amorphous In-Zn-O with In:Zn = 1:3, Zn atom (neighbours O at 1.94, 1.97, 2.03 and 2.24 Å; nearest metal Zn at 2.75 Å; 2.28 Å from the defect) at an O vacancy (charge +1; the missing O was bonded to 2 In and 2 Zn; nearest metals In at 1.8 Å, Zn at 2.3 Å, In at 2.6 Å, Zn at 3.2 Å and Zn at 3.3 Å); HSE06 on r2SCAN geometries (remark: not checked against measurements; a learned potential made the glass; it may ionize in a larger cell; the isotropic part lacks core polarization; this form is never the stable one in HSE06); ⁶⁷Zn isotropic hyperfine parameter A_iso: 18.2 MHz; ⁶⁷Zn hyperfine tensor eigenvalue closest to zero: 16.1 MHz; intermediate-magnitude principal value of the ⁶⁷Zn hyperfine tensor: 17.2 MHz; ⁶⁷Zn HFC tensor principal value of greatest magnitude: 21.2 MHz
In-Ga-Zn oxide (amorphous, 5:1:6 metal atomic ratio), Zn atom (neighbours O at 1.97, 2.00 and 2.07 Å; nearest metal Zn at 2.86 Å; 1.85 Å from the defect) at an O vacancy (charge +1; the missing O was bonded to 4 Zn; nearest metals Zn at 1.8 Å, Zn at 1.8 Å, Zn at 1.9 Å, Zn at 2.1 Å and Ga at 3.4 Å); HSE06 on r2SCAN geometries (remark: not checked against measurements; a learned potential made the glass; it may ionize in a larger cell; the isotropic part lacks core polarization; this form is never the stable one in HSE06); ⁶⁷Zn isotropic hyperfine parameter A_iso: 100 MHz; ⁶⁷Zn hyperfine tensor eigenvalue closest to zero: 93.0 MHz; intermediate-magnitude principal value of the ⁶⁷Zn hyperfine tensor: 97.0 MHz; ⁶⁷Zn HFC tensor principal value of greatest magnitude: 110 MHz
amorphous Ga-Zn-O with Ga:Zn = 1:1, Zn atom (neighbours O at 1.93, 1.97 and 1.99 Å; H at 1.80 Å; nearest metal Zn at 2.98 Å; 1.8 Å from the defect) at an O vacancy holding two H (charge +1; as two H on metals; the missing O was bonded to 2 Ga and 1 Zn; nearest metals Ga at 2.0 Å, Zn at 2.0 Å, Ga at 2.4 Å, Zn at 3.1 Å and Ga at 3.2 Å); HSE06 on r2SCAN geometries (remark: a learned potential made the glass; the structure isn't a minimum in HSE06; the isotropic part lacks core polarization; this form is never the stable one in HSE06); ⁶⁷Zn isotropic hyperfine parameter A_iso: 121 MHz; ⁶⁷Zn hyperfine tensor eigenvalue closest to zero: 112 MHz; intermediate-magnitude principal value of the ⁶⁷Zn hyperfine tensor: 115 MHz; ⁶⁷Zn HFC tensor principal value of greatest magnitude: 137 MHz
amorphous Ga-Zn-O with Ga:Zn = 1:5, Zn atom (neighbours O at 1.90, 1.98, 1.99 and 2.09 Å; nearest metal Zn at 2.66 Å; 2.4 Å from the defect) at interstitial H (charge 0; as H on metal; nearest metals Zn at 1.7 Å, Zn at 1.8 Å, Zn at 2.4 Å, Zn at 2.7 Å and Zn at 3.4 Å); LAK on r2SCAN geometries (remark: a learned potential made the glass; the structure isn't a minimum in HSE06; the isotropic part lacks core polarization; this form is never the stable one in HSE06); ⁶⁷Zn isotropic hyperfine parameter A_iso: -15.7 MHz; ⁶⁷Zn hyperfine tensor eigenvalue closest to zero: -15.2 MHz; intermediate-magnitude principal value of the ⁶⁷Zn hyperfine tensor: -15.8 MHz; ⁶⁷Zn HFC tensor principal value of greatest magnitude: -16.0 MHz
InGaZnO₄ in the amorphous state, Zn atom (neighbours O at 1.87, 1.91, 1.94 and 2.09 Å; nearest metal Zn at 3.07 Å; 3.91 Å from the defect) at interstitial H (charge 0; as H on metal; nearest metals Zn at 1.7 Å, Ga at 2.4 Å, In at 2.7 Å, Zn at 2.8 Å and Ga at 2.9 Å); LAK on r2SCAN geometries (remark: a learned potential made the glass; the structure isn't a minimum in HSE06; the isotropic part lacks core polarization; this form is never the stable one in HSE06); ⁶⁷Zn isotropic hyperfine parameter A_iso: -4.3 MHz; ⁶⁷Zn hyperfine tensor eigenvalue closest to zero: -1.2 MHz; intermediate-magnitude principal value of the ⁶⁷Zn hyperfine tensor: -4.7 MHz; ⁶⁷Zn HFC tensor principal value of greatest magnitude: -7.1 MHz
amorphous In-Zn-O with In:Zn = 5:1, Zn atom (neighbours O at 1.94, 1.96 and 1.96 Å; nearest metal In at 2.77 Å; 2.12 Å from the defect) at an O vacancy (charge +1; the missing O was bonded to 2 In and 1 Zn; nearest metals In at 1.6 Å, Zn at 2.1 Å, In at 2.5 Å, In at 2.6 Å and Zn at 2.7 Å); LAK on r2SCAN geometries (remark: not checked against measurements; a learned potential made the glass; it may ionize in a larger cell; the isotropic part lacks core polarization; this form is never the stable one in HSE06); ⁶⁷Zn isotropic hyperfine parameter A_iso: 74.8 MHz; ⁶⁷Zn hyperfine tensor eigenvalue closest to zero: 66.1 MHz; intermediate-magnitude principal value of the ⁶⁷Zn hyperfine tensor: 68.6 MHz; ⁶⁷Zn HFC tensor principal value of greatest magnitude: 89.8 MHz
In-Ga-Zn oxide (amorphous, 1:3:6 metal atomic ratio), Zn atom (neighbours O at 1.94, 1.97, 2.00 and 2.37 Å; nearest metal Ga at 2.84 Å; 2.07 Å from the defect) at an O vacancy (charge +1; the missing O was bonded to 1 Ga and 3 Zn; nearest metals Ga at 1.7 Å, Zn at 2.1 Å, Zn at 2.4 Å, Zn at 2.7 Å and Zn at 3.3 Å); r2SCAN (remark: not checked against measurements; a learned potential made the glass; the isotropic part lacks core polarization; this form is never the stable one in HSE06); ⁶⁷Zn isotropic hyperfine parameter A_iso: 24.3 MHz; ⁶⁷Zn hyperfine tensor eigenvalue closest to zero: 20.3 MHz; intermediate-magnitude principal value of the ⁶⁷Zn hyperfine tensor: 24.8 MHz; ⁶⁷Zn HFC tensor principal value of greatest magnitude: 27.9 MHz
amorphous Ga-Zn oxide (Ga:Zn = 1:2), Zn atom (neighbours O at 1.92, 1.92, 2.02 and 2.32 Å; nearest metal Ga at 2.87 Å; 2.09 Å from the defect) at an O vacancy (charge +1; the missing O was bonded to 4 Zn; nearest metals Zn at 1.7 Å, Zn at 2.1 Å, Zn at 2.1 Å, Zn at 2.6 Å and Zn at 3.2 Å); HSE06 on r2SCAN geometries (remark: not checked against measurements; a learned potential made the glass; the isotropic part lacks core polarization; this form is never the stable one in HSE06); ⁶⁷Zn isotropic hyperfine parameter A_iso: 15.4 MHz; ⁶⁷Zn hyperfine tensor eigenvalue closest to zero: 10.0 MHz; intermediate-magnitude principal value of the ⁶⁷Zn hyperfine tensor: 14.8 MHz; ⁶⁷Zn HFC tensor principal value of greatest magnitude: 21.4 MHz
amorphous In-Ga-Zn oxide (In:Ga:Zn = 1:1:2), Zn atom (neighbours O at 1.84, 1.85 and 2.01 Å; nearest metal In at 2.95 Å; 2.48 Å from the defect) at an O vacancy (charge +1; the missing O was bonded to 1 In, 1 Ga and 2 Zn; nearest metals In at 1.6 Å, Zn at 2.3 Å, Zn at 2.5 Å, Ga at 2.7 Å and Zn at 3.5 Å); LAK on r2SCAN geometries (remark: not checked against measurements; a learned potential made the glass; the isotropic part lacks core polarization; this form is never the stable one in HSE06); ⁶⁷Zn isotropic hyperfine parameter A_iso: -29.9 MHz; ⁶⁷Zn hyperfine tensor eigenvalue closest to zero: -22.0 MHz; intermediate-magnitude principal value of the ⁶⁷Zn hyperfine tensor: -29.7 MHz; ⁶⁷Zn HFC tensor principal value of greatest magnitude: -38.0 MHz
amorphous In-Ga-Zn oxide (In:Ga:Zn = 2:1:3), metal with the most spin at interstitial H (charge 0; with a neutral H atom or a hole on O); HSE06 on r2SCAN geometries (remark: a learned potential made the glass; the isotropic part lacks core polarization; such forms are almost never the stable ones; most sites ionize in HSE06); isotropic ⁶⁷Zn hyperfine coupling (mean over 4 sites where that is Zn): -23.0 MHz; isotropic ⁶⁷Zn hyperfine coupling (lowest of 4 sites where that is Zn): -62.0 MHz; isotropic ⁶⁷Zn hyperfine coupling (highest of 4 sites where that is Zn): 24.0 MHz; scatter (1σ) of the isotropic ⁶⁷Zn hyperfine coupling (over 4 sites where that is Zn): 36 MHz
amorphous Ga-Zn-O with Ga:Zn = 2:1, Zn atom (neighbours O at 1.96, 1.98, 1.98, 2.02 and 2.36 Å; nearest metal Ga at 3.07 Å; 2.06 Å from the defect) at an O vacancy holding one H (charge 0; as H on metal; the missing O was bonded to 2 Ga and 1 Zn; nearest metals Ga at 1.6 Å, Ga at 1.8 Å, Zn at 2.1 Å, Ga at 3.2 Å and Ga at 3.3 Å); LAK on r2SCAN geometries (remark: not checked against measurements; a learned potential made the glass; the isotropic part lacks core polarization; this form is never the stable one in HSE06); ⁶⁷Zn isotropic hyperfine parameter A_iso: -5.3 MHz; ⁶⁷Zn hyperfine tensor eigenvalue closest to zero: -4.9 MHz; intermediate-magnitude principal value of the ⁶⁷Zn hyperfine tensor: -5.4 MHz; ⁶⁷Zn HFC tensor principal value of greatest magnitude: -5.6 MHz
amorphous In-Ga-Zn oxide (In:Ga:Zn = 3:1:2), Zn atom (neighbours O at 1.94, 2.01, 2.02 and 2.15 Å; nearest metal In at 3.02 Å; 2.1 Å from the defect) at an O vacancy (charge +1; the missing O was bonded to 1 In, 2 Ga and 1 Zn; nearest metals In at 1.8 Å, Ga at 2.1 Å, Zn at 2.1 Å, Ga at 2.2 Å and In at 3.8 Å); LAK on r2SCAN geometries (remark: not checked against measurements; a learned potential made the glass; it may ionize in a larger cell; the isotropic part lacks core polarization; this form is never the stable one in HSE06); ⁶⁷Zn isotropic hyperfine parameter A_iso: 9.1 MHz; ⁶⁷Zn hyperfine tensor eigenvalue closest to zero: 7.8 MHz; intermediate-magnitude principal value of the ⁶⁷Zn hyperfine tensor: 8.4 MHz; ⁶⁷Zn HFC tensor principal value of greatest magnitude: 11.1 MHz
amorphous In-Ga-Zn oxide (In:Ga:Zn = 1:1:4), Zn atom (neighbours O at 1.90, 1.97, 2.05 and 2.06 Å; H at 1.78 Å; nearest metal Zn at 2.96 Å; 1.78 Å from the defect) at interstitial H (charge 0; as H on metal; nearest metals Zn at 1.8 Å, Zn at 1.8 Å, Ga at 3.1 Å, In at 3.1 Å and Zn at 3.2 Å); HSE06 on r2SCAN geometries (remark: a learned potential made the glass; the structure isn't a minimum in HSE06; the isotropic part lacks core polarization; this form is never the stable one in HSE06); ⁶⁷Zn isotropic hyperfine parameter A_iso: -62.0 MHz; ⁶⁷Zn hyperfine tensor eigenvalue closest to zero: -47.4 MHz; intermediate-magnitude principal value of the ⁶⁷Zn hyperfine tensor: -61.1 MHz; ⁶⁷Zn HFC tensor principal value of greatest magnitude: -77.4 MHz
amorphous In-Ga-Zn oxide (In:Ga:Zn = 2:1:2), metal with the most spin at an O vacancy (charge +1); r2SCAN (remark: not checked against measurements; a learned potential made the glass; the isotropic part lacks core polarization; such forms are almost never the stable ones; most sites may ionize in a larger cell); isotropic ⁶⁷Zn hyperfine coupling (mean over 5 sites where that is Zn): 322 MHz; isotropic ⁶⁷Zn hyperfine coupling (lowest of 5 sites where that is Zn): 226 MHz; isotropic ⁶⁷Zn hyperfine coupling (highest of 5 sites where that is Zn): 408 MHz; scatter (1σ) of the isotropic ⁶⁷Zn hyperfine coupling (over 5 sites where that is Zn): 74 MHz
amorphous In-Zn-O with In:Zn = 1:1, Zn atom (neighbours O at 1.95, 1.97, 1.97 and 2.21 Å; H at 1.83 Å; nearest metal Zn at 2.83 Å; 1.83 Å from the defect) at interstitial H (charge 0; as H on metal; nearest metals Zn at 1.8 Å, Zn at 1.8 Å, In at 2.9 Å, In at 3.0 Å and Zn at 3.2 Å); r2SCAN (remark: a learned potential made the glass; the structure isn't a minimum in HSE06; the isotropic part lacks core polarization; this form is never the stable one in HSE06); ⁶⁷Zn isotropic hyperfine parameter A_iso: -40.4 MHz; ⁶⁷Zn hyperfine tensor eigenvalue closest to zero: -25.7 MHz; intermediate-magnitude principal value of the ⁶⁷Zn hyperfine tensor: -43.8 MHz; ⁶⁷Zn HFC tensor principal value of greatest magnitude: -51.7 MHz
amorphous Ga-Zn-O with Ga:Zn = 5:1, Zn atom (neighbours O at 1.93, 1.97, 2.01, 2.18 and 2.37 Å; nearest metal Ga at 2.95 Å; 4.99 Å from the defect) at an O vacancy holding one H (charge 0; as H on metal; the missing O was bonded to 2 Ga and 1 Zn; nearest metals Ga at 1.9 Å, Ga at 2.0 Å, Zn at 2.3 Å, Ga at 3.2 Å and Ga at 3.3 Å); HSE06 on r2SCAN geometries (remark: not checked against measurements; a learned potential made the glass; it may ionize in a larger cell; the isotropic part lacks core polarization; this form is never the stable one in HSE06); ⁶⁷Zn isotropic hyperfine parameter A_iso: 21.1 MHz; ⁶⁷Zn hyperfine tensor eigenvalue closest to zero: 20.4 MHz; intermediate-magnitude principal value of the ⁶⁷Zn hyperfine tensor: 20.5 MHz; ⁶⁷Zn HFC tensor principal value of greatest magnitude: 22.4 MHz
In-Ga-Zn oxide (amorphous, 1:3:2 metal atomic ratio), Zn atom (neighbours O at 1.95, 1.97, 1.99 and 2.16 Å; H at 1.75 Å; nearest metal Ga at 2.85 Å; 1.75 Å from the defect) at interstitial H (charge 0; as H on metal; nearest metals Zn at 1.7 Å, Ga at 2.8 Å, Ga at 2.8 Å, Zn at 3.0 Å and Zn at 3.1 Å); HSE06 on r2SCAN geometries (remark: a learned potential made the glass; the structure isn't a minimum in HSE06; the isotropic part lacks core polarization; this form is never the stable one in HSE06); ⁶⁷Zn isotropic hyperfine parameter A_iso: -39.7 MHz; ⁶⁷Zn hyperfine tensor eigenvalue closest to zero: -22.7 MHz; intermediate-magnitude principal value of the ⁶⁷Zn hyperfine tensor: -38.5 MHz; ⁶⁷Zn HFC tensor principal value of greatest magnitude: -57.8 MHz
amorphous In-Zn-O with In:Zn = 1:2, metal with the most spin at an O vacancy (charge +1); r2SCAN (remark: not checked against measurements; a learned potential made the glass; the isotropic part lacks core polarization; such forms are almost never the stable ones; most sites may ionize in a larger cell); isotropic ⁶⁷Zn hyperfine coupling (mean over 5 sites where that is Zn): 173 MHz; isotropic ⁶⁷Zn hyperfine coupling (lowest of 5 sites where that is Zn): 102 MHz; isotropic ⁶⁷Zn hyperfine coupling (highest of 5 sites where that is Zn): 285 MHz; scatter (1σ) of the isotropic ⁶⁷Zn hyperfine coupling (over 5 sites where that is Zn): 76 MHz
amorphous In-Zn oxide (In:Zn = 1:5), Zn atom (neighbours O at 1.95, 2.01, 2.03 and 2.15 Å; nearest metal Zn at 2.79 Å; 3.93 Å from the defect) at interstitial H (charge 0; as H on metal; nearest metals Zn at 1.7 Å, Zn at 1.7 Å, Zn at 2.4 Å, Zn at 2.7 Å and Zn at 2.8 Å); LAK on r2SCAN geometries (remark: a learned potential made the glass; the isotropic part lacks core polarization; this form is never the stable one in HSE06); ⁶⁷Zn isotropic hyperfine parameter A_iso: -7.9 MHz; ⁶⁷Zn hyperfine tensor eigenvalue closest to zero: -6.1 MHz; intermediate-magnitude principal value of the ⁶⁷Zn hyperfine tensor: -8.0 MHz; ⁶⁷Zn HFC tensor principal value of greatest magnitude: -9.6 MHz